Relaxed structures from a DFT study of Si3H8 adsorbed on Si-terminated NiSi2(111) precovered with 8.7 Cl per nm²

They can include metastable forms and reference structures, such as a clean host or a free molecule. Learned potentials proposed many of the starting structures, and made any amorphous part.

A slab (Cl10H8Ni36Si75), relaxed in rev-vdW-DF2 with the first 54 atoms held:
129
Lattice="11.5344 0 0 -5.7672 9.9891 0 0 0 30" pbc="T T F"
Si 0 2.22 6
Si 3.845 2.22 6
Si 7.69 2.22 6
Si -1.922 5.55 6
Si 1.922 5.55 6
Si 5.767 5.55 6
Si -3.845 8.879 6
Si 0 8.879 6
Si 3.845 8.879 6
Ni 1.922 1.11 6.785
Ni 5.767 1.11 6.785
Ni 9.612 1.11 6.785
Ni 0 4.44 6.785
Ni 3.845 4.44 6.785
Ni 7.69 4.44 6.785
Ni -1.922 7.769 6.785
Ni 1.922 7.769 6.785
Ni 5.767 7.769 6.785
Si 0 0 7.57
Si 3.845 0 7.57
Si 7.69 0 7.57
Si -1.922 3.33 7.57
Si 1.922 3.33 7.57
Si 5.767 3.33 7.57
Si -3.845 6.659 7.57
Si 0 6.659 7.57
Si 3.845 6.659 7.57
Si 1.922 1.11 9.139
Si 5.767 1.11 9.139
Si 9.612 1.11 9.139
Si 0 4.44 9.139
Si 3.845 4.44 9.139
Si 7.69 4.44 9.139
Si -1.922 7.769 9.139
Si 1.922 7.769 9.139
Si 5.767 7.769 9.139
Ni 0 0 9.924
Ni 3.845 0 9.924
Ni 7.69 0 9.924
Ni -1.922 3.33 9.924
Ni 1.922 3.33 9.924
Ni 5.767 3.33 9.924
Ni -3.845 6.659 9.924
Ni 0 6.659 9.924
Ni 3.845 6.659 9.924
Si 0 2.22 10.709
Si 3.845 2.22 10.709
Si 7.69 2.22 10.709
Si -1.922 5.55 10.709
Si 1.922 5.55 10.709
Si 5.767 5.55 10.709
Si -3.845 8.879 10.709
Si 0 8.879 10.709
Si 3.845 8.879 10.709
Si -1.894 3.307 12.291
Si 1.947 3.311 12.315
Si 5.788 3.307 12.292
Si -3.821 6.642 12.3
Si 0.029 6.653 12.297
Si 3.868 6.65 12.295
Si -5.745 9.961 12.299
Si -1.895 9.963 12.301
Si 1.946 9.975 12.278
Ni 0.016 2.183 13.044
Ni 3.88 2.182 13.044
Ni 7.716 2.206 12.99
Ni -1.895 5.535 13.033
Ni 5.792 5.534 13.033
Ni -3.819 8.851 13.035
Ni 0.042 8.869 13.041
Ni 3.856 8.867 13.035
Ni 1.948 5.559 13.061
Si 1.948 1.077 13.831
Si 0.021 4.412 13.783
Si 3.875 4.411 13.788
Si 7.715 4.412 13.828
Si -1.879 7.763 13.819
Si 5.772 7.763 13.824
Si 5.814 1.087 13.889
Si 9.619 1.084 13.887
Si 1.952 7.771 13.923
Si 7.732 2.209 15.363
Si 0.013 2.124 15.525
Si 3.92 2.126 15.528
Si -1.891 5.486 15.489
Si 1.969 5.459 15.525
Si 5.823 5.486 15.49
Si -3.802 8.813 15.522
Si 0.08 8.857 15.492
Si 3.85 8.855 15.487
Ni 0.035 4.343 16.013
Ni 3.902 4.344 16.018
Ni 1.968 1.034 16.075
Ni 7.734 4.381 16.093
Ni -1.867 7.724 16.054
Ni 5.797 7.724 16.058
Ni 5.888 1.083 16.178
Ni 9.581 1.081 16.175
Ni 1.97 7.63 16.201
Si 1.966 3.245 16.913
Si -0.029 6.52 16.903
Si 3.969 6.517 16.927
Si -1.882 3.297 16.996
Si 5.814 3.301 17.002
Si -3.804 6.608 16.966
Si -1.85 9.935 16.989
Si 5.78 9.934 16.988
Si 7.734 0.671 17.587
Cl 1.966 8.619 18.265
Cl 1.963 3.31 18.978
Cl -1.553 3.503 19.026
Cl 5.493 3.508 19.034
Cl -0.142 6.438 18.971
Cl 4.054 6.437 18.996
Cl -3.801 6.66 19.035
Cl -1.844 9.91 19.062
Cl 5.785 9.921 19.061
Cl 7.737 1.344 19.556
H 0.376 8.716 21.1
H 4.011 8.684 21.255
H 2.176 5.403 21.366
H -0.15 5.261 22.038
Si 1.061 8.23 22.338
Si 1.17 5.884 22.36
H 9.001 0.611 22.531
Si 3.232 9.108 22.457
H 0.261 8.693 23.516
H 1.594 5.426 23.717
H 3.915 8.57 23.673

A slab (Cl10H8Ni36Si75), relaxed in rev-vdW-DF2 with the first 54 atoms held:
129
Lattice="11.5344 0 0 -5.7672 9.9891 0 0 0 30" pbc="T T F"
Si 0 2.22 6
Si 3.845 2.22 6
Si 7.69 2.22 6
Si -1.922 5.55 6
Si 1.922 5.55 6
Si 5.767 5.55 6
Si -3.845 8.879 6
Si 0 8.879 6
Si 3.845 8.879 6
Ni 1.922 1.11 6.785
Ni 5.767 1.11 6.785
Ni 9.612 1.11 6.785
Ni 0 4.44 6.785
Ni 3.845 4.44 6.785
Ni 7.69 4.44 6.785
Ni -1.922 7.769 6.785
Ni 1.922 7.769 6.785
Ni 5.767 7.769 6.785
Si 0 0 7.57
Si 3.845 0 7.57
Si 7.69 0 7.57
Si -1.922 3.33 7.57
Si 1.922 3.33 7.57
Si 5.767 3.33 7.57
Si -3.845 6.659 7.57
Si 0 6.659 7.57
Si 3.845 6.659 7.57
Si 1.922 1.11 9.139
Si 5.767 1.11 9.139
Si 9.612 1.11 9.139
Si 0 4.44 9.139
Si 3.845 4.44 9.139
Si 7.69 4.44 9.139
Si -1.922 7.769 9.139
Si 1.922 7.769 9.139
Si 5.767 7.769 9.139
Ni 0 0 9.924
Ni 3.845 0 9.924
Ni 7.69 0 9.924
Ni -1.922 3.33 9.924
Ni 1.922 3.33 9.924
Ni 5.767 3.33 9.924
Ni -3.845 6.659 9.924
Ni 0 6.659 9.924
Ni 3.845 6.659 9.924
Si 0 2.22 10.709
Si 3.845 2.22 10.709
Si 7.69 2.22 10.709
Si -1.922 5.55 10.709
Si 1.922 5.55 10.709
Si 5.767 5.55 10.709
Si -3.845 8.879 10.709
Si 0 8.879 10.709
Si 3.845 8.879 10.709
Si -1.894 3.307 12.291
Si 1.947 3.312 12.315
Si 5.787 3.307 12.292
Si -3.821 6.642 12.3
Si 0.029 6.653 12.297
Si 3.867 6.651 12.295
Si -5.745 9.962 12.299
Si -1.895 9.963 12.302
Si 1.946 9.975 12.278
Ni 0.016 2.184 13.043
Ni 3.879 2.183 13.044
Ni 7.716 2.205 12.989
Ni -1.894 5.535 13.032
Ni 5.792 5.534 13.033
Ni -3.819 8.85 13.036
Ni 0.042 8.869 13.04
Ni 3.856 8.868 13.035
Ni 1.948 5.56 13.061
Si 1.947 1.077 13.83
Si 0.022 4.412 13.786
Si 3.875 4.412 13.79
Si 7.715 4.412 13.825
Si -1.878 7.763 13.82
Si 5.771 7.763 13.824
Si 5.814 1.087 13.888
Si 9.62 1.085 13.887
Si 1.952 7.771 13.925
Si 7.731 2.209 15.361
Si 0.013 2.127 15.525
Si 3.917 2.128 15.527
Si -1.889 5.486 15.489
Si 1.968 5.463 15.527
Si 5.82 5.487 15.489
Si -3.803 8.813 15.523
Si 0.08 8.857 15.492
Si 3.849 8.856 15.487
Ni 0.036 4.345 16.017
Ni 3.899 4.346 16.021
Ni 1.964 1.034 16.075
Ni 7.733 4.381 16.087
Ni -1.865 7.723 16.055
Ni 5.795 7.723 16.059
Ni 5.886 1.085 16.175
Ni 9.582 1.083 16.174
Ni 1.969 7.633 16.203
Si 1.966 3.246 16.918
Si -0.03 6.52 16.917
Si 3.967 6.517 16.933
Si -1.883 3.3 16.993
Si 5.814 3.303 16.999
Si -3.805 6.607 16.959
Si -1.851 9.935 16.977
Si 5.778 9.934 16.993
Si 7.735 0.675 17.584
Cl 1.965 8.626 18.262
Cl 1.968 3.297 18.985
Cl -1.561 3.518 19.022
Cl 5.5 3.511 19.031
Cl -0.123 6.44 18.987
Cl 4.049 6.439 19.004
Cl -3.799 6.651 19.027
Cl -1.869 9.919 19.051
Cl 5.78 9.909 19.067
Cl 7.745 1.352 19.552
H 0.603 8.766 21.009
H 4.295 1.782 21.595
H -3.123 8.403 21.621
H -1.86 6.362 21.972
Si -0.065 9.001 22.326
H 6.518 2.115 22.509
Si -2.057 7.764 22.451
Si 5.27 1.3 22.619
H 0.867 8.533 23.4
H -2.528 7.723 23.868
H 4.677 1.52 23.973

A slab (Cl10H8Ni36Si75), relaxed in rev-vdW-DF2 with the first 54 atoms held:
129
Lattice="11.5344 0 0 -5.7672 9.9891 0 0 0 30" pbc="T T F"
Si 0 2.22 6
Si 3.845 2.22 6
Si 7.69 2.22 6
Si -1.922 5.55 6
Si 1.922 5.55 6
Si 5.767 5.55 6
Si -3.845 8.879 6
Si 0 8.879 6
Si 3.845 8.879 6
Ni 1.922 1.11 6.785
Ni 5.767 1.11 6.785
Ni 9.612 1.11 6.785
Ni 0 4.44 6.785
Ni 3.845 4.44 6.785
Ni 7.69 4.44 6.785
Ni -1.922 7.769 6.785
Ni 1.922 7.769 6.785
Ni 5.767 7.769 6.785
Si 0 0 7.57
Si 3.845 0 7.57
Si 7.69 0 7.57
Si -1.922 3.33 7.57
Si 1.922 3.33 7.57
Si 5.767 3.33 7.57
Si -3.845 6.659 7.57
Si 0 6.659 7.57
Si 3.845 6.659 7.57
Si 1.922 1.11 9.139
Si 5.767 1.11 9.139
Si 9.612 1.11 9.139
Si 0 4.44 9.139
Si 3.845 4.44 9.139
Si 7.69 4.44 9.139
Si -1.922 7.769 9.139
Si 1.922 7.769 9.139
Si 5.767 7.769 9.139
Ni 0 0 9.924
Ni 3.845 0 9.924
Ni 7.69 0 9.924
Ni -1.922 3.33 9.924
Ni 1.922 3.33 9.924
Ni 5.767 3.33 9.924
Ni -3.845 6.659 9.924
Ni 0 6.659 9.924
Ni 3.845 6.659 9.924
Si 0 2.22 10.709
Si 3.845 2.22 10.709
Si 7.69 2.22 10.709
Si -1.922 5.55 10.709
Si 1.922 5.55 10.709
Si 5.767 5.55 10.709
Si -3.845 8.879 10.709
Si 0 8.879 10.709
Si 3.845 8.879 10.709
Si -1.899 3.319 12.3
Si 1.948 3.31 12.29
Si 5.796 3.312 12.299
Si -3.804 6.64 12.299
Si 0.032 6.641 12.278
Si 3.874 6.647 12.289
Si -5.734 9.97 12.315
Si -1.885 9.964 12.299
Si 1.942 9.974 12.299
Ni 0.021 2.217 13.041
Ni 3.88 2.196 13.03
Ni 7.713 2.206 13.038
Ni -1.874 5.538 13.041
Ni 1.958 5.529 12.989
Ni 5.805 5.531 13.03
Ni 0.034 8.843 13.04
Ni 3.856 8.862 13.04
Ni -3.786 8.845 13.065
Si 1.948 1.1 13.793
Si 5.798 1.068 13.829
Si 9.631 1.098 13.831
Si 3.871 4.423 13.824
Si 7.741 4.433 13.824
Si 5.787 7.753 13.788
Si 0.041 4.438 13.89
Si -1.867 7.739 13.926
Si 1.942 7.736 13.892
Si 1.993 5.51 15.358
Si 0.017 2.244 15.519
Si 3.875 2.211 15.487
Si 7.711 2.206 15.528
Si -1.842 5.548 15.493
Si 5.787 5.527 15.485
Si 0.04 8.813 15.495
Si -3.841 8.878 15.531
Si 3.829 8.853 15.519
Ni 1.927 1.118 16.026
Ni 5.76 7.763 16.018
Ni 5.8 1.073 16.066
Ni 9.628 1.099 16.076
Ni 3.877 4.42 16.087
Ni 7.738 4.429 16.06
Ni 0.101 4.469 16.178
Ni 1.945 7.669 16.18
Ni -1.957 7.791 16.204
Si 3.838 0.092 16.941
Si 7.609 6.622 16.918
Si -5.759 9.984 16.924
Si -1.871 3.337 16.981
Si 1.984 3.299 17.004
Si 5.8 3.311 16.964
Si 3.901 6.622 17.001
Si 1.941 9.941 16.993
Si 0.67 6.272 17.598
Cl -1.103 7.285 18.265
Cl 3.816 0.195 19.012
Cl 2.019 2.925 19.037
Cl 5.839 3.288 19.035
Cl 7.489 6.604 18.987
Cl 4.242 6.776 19.033
Cl -5.718 9.957 18.991
Cl -1.893 3.348 19.053
Cl 1.919 9.955 19.067
Cl 1.242 5.944 19.57
H -1.683 5.559 21.198
H 6.084 5.431 21.422
H 8.131 2.262 21.473
H -2.659 7.606 22.055
Si -2.472 6.147 22.321
H 5.939 2.028 22.482
Si 6.996 5.051 22.546
Si 7.26 2.718 22.596
H -1.689 5.987 23.583
H 6.347 5.495 23.821
H 7.902 2.315 23.884

A slab (Cl10H8Ni36Si75), relaxed in rev-vdW-DF2 with the first 54 atoms held:
129
Lattice="11.5344 0 0 -5.7672 9.9891 0 0 0 30" pbc="T T F"
Si 0 2.22 6
Si 3.845 2.22 6
Si 7.69 2.22 6
Si -1.922 5.55 6
Si 1.922 5.55 6
Si 5.767 5.55 6
Si -3.845 8.879 6
Si 0 8.879 6
Si 3.845 8.879 6
Ni 1.922 1.11 6.785
Ni 5.767 1.11 6.785
Ni 9.612 1.11 6.785
Ni 0 4.44 6.785
Ni 3.845 4.44 6.785
Ni 7.69 4.44 6.785
Ni -1.922 7.769 6.785
Ni 1.922 7.769 6.785
Ni 5.767 7.769 6.785
Si 0 0 7.57
Si 3.845 0 7.57
Si 7.69 0 7.57
Si -1.922 3.33 7.57
Si 1.922 3.33 7.57
Si 5.767 3.33 7.57
Si -3.845 6.659 7.57
Si 0 6.659 7.57
Si 3.845 6.659 7.57
Si 1.922 1.11 9.139
Si 5.767 1.11 9.139
Si 9.612 1.11 9.139
Si 0 4.44 9.139
Si 3.845 4.44 9.139
Si 7.69 4.44 9.139
Si -1.922 7.769 9.139
Si 1.922 7.769 9.139
Si 5.767 7.769 9.139
Ni 0 0 9.924
Ni 3.845 0 9.924
Ni 7.69 0 9.924
Ni -1.922 3.33 9.924
Ni 1.922 3.33 9.924
Ni 5.767 3.33 9.924
Ni -3.845 6.659 9.924
Ni 0 6.659 9.924
Ni 3.845 6.659 9.924
Si 0 2.22 10.709
Si 3.845 2.22 10.709
Si 7.69 2.22 10.709
Si -1.922 5.55 10.709
Si 1.922 5.55 10.709
Si 5.767 5.55 10.709
Si -3.845 8.879 10.709
Si 0 8.879 10.709
Si 3.845 8.879 10.709
Si -1.893 3.307 12.292
Si 1.946 3.312 12.315
Si 5.787 3.307 12.292
Si -3.821 6.642 12.3
Si 3.867 6.65 12.295
Si 0.028 6.653 12.297
Si -5.745 9.961 12.3
Si -1.895 9.963 12.301
Si 1.946 9.975 12.278
Ni 0.016 2.183 13.044
Ni 3.878 2.183 13.043
Ni 7.716 2.205 12.989
Ni -1.894 5.535 13.033
Ni 5.791 5.533 13.033
Ni -3.818 8.85 13.036
Ni 0.042 8.869 13.04
Ni 3.856 8.867 13.036
Ni 1.947 5.56 13.061
Si 1.947 1.077 13.831
Si 0.021 4.412 13.788
Si 3.874 4.411 13.789
Si 7.716 4.412 13.826
Si -1.877 7.763 13.82
Si 5.772 7.762 13.822
Si 5.813 1.087 13.886
Si 9.619 1.084 13.886
Si 1.951 7.771 13.925
Si 7.731 2.209 15.361
Si 0.013 2.125 15.526
Si 3.915 2.127 15.527
Si -1.888 5.485 15.49
Si 1.965 5.463 15.528
Si 5.82 5.484 15.489
Si -3.799 8.811 15.522
Si 0.08 8.859 15.492
Si 3.85 8.854 15.486
Ni 0.036 4.343 16.019
Ni 3.897 4.346 16.02
Ni 1.966 1.031 16.076
Ni 7.734 4.38 16.089
Ni -1.861 7.723 16.056
Ni 5.798 7.721 16.057
Ni 5.884 1.087 16.173
Ni 9.58 1.081 16.173
Ni 1.968 7.633 16.203
Si 1.965 3.244 16.92
Si -0.029 6.518 16.923
Si 3.966 6.518 16.928
Si -1.883 3.296 16.995
Si 5.813 3.304 16.999
Si -3.8 6.606 16.957
Si -1.848 9.935 16.986
Si 5.778 9.93 16.983
Si 7.729 0.676 17.583
Cl 1.965 8.628 18.264
Cl 1.966 3.287 18.987
Cl -1.558 3.499 19.026
Cl 5.493 3.526 19.029
Cl -0.115 6.434 18.992
Cl 4.048 6.447 18.999
Cl -3.783 6.657 19.025
Cl -1.838 9.903 19.06
Cl 5.774 9.915 19.058
Cl 7.716 1.353 19.547
H 5.929 7.221 21.252
H 1.918 0.531 21.57
H 9.911 0.626 21.738
H 2.787 8.608 21.871
H -2.499 8.643 22.308
Si 5.886 8.055 22.492
Si 3.924 9.348 22.498
Si -3.744 9.425 22.581
H 5.882 7.125 23.664
H 2.136 0.056 23.935
H 3.552 9.702 23.901
